{"formula": "Mg₂CdZn₂Se₅ (magnesium cadmium zinc selenide)", "sg": "No. 160", "xc": "SevenNet-0 (machine-learned potential)", "remark": "without LO-TO splitting", "top optical phonon [cm-1]": 290}
{"formula": "Au₆Cu₅ intermetallic", "sg": "No. 71", "xc": "PBEsol", "remark": "without LO-TO splitting", "top optical phonon [cm-1]": 215}
{"formula": "LiNbFeSn intermetallic", "sg": "No. 216", "xc": "SevenNet-l3i5+D3(BJ) (machine-learned potential)", "remark": "without LO-TO splitting", "top optical phonon [cm-1]": 513}
{"formula": "TiRu₆Si₅ (titanium ruthenium silicide)", "sg": "No. 65", "xc": "PBEsol", "remark": "without LO-TO splitting", "top optical phonon [cm-1]": 460}
{"formula": "Sr₈Ag intermetallic", "sg": "No. 139", "xc": "MACE-MPA-0 (machine-learned potential)", "remark": "without LO-TO splitting", "top optical phonon [cm-1]": 100}
{"formula": "SrPdAuSn₂ intermetallic", "sg": "No. 129", "xc": "PBEsol", "remark": "without LO-TO splitting", "top optical phonon [cm-1]": 190}
{"formula": "Nb5Cu", "sg": "P4/mmm", "xc": "PBEsol", "remark": "without LO-TO splitting", "top optical phonon [cm-1]": 230}
{"formula": "SrAg₂GeS₄", "sg": "No. 23", "xc": "PET-MAD-S 1.6 (machine-learned potential)", "remark": "without LO-TO splitting", "top optical phonon [cm-1]": 372}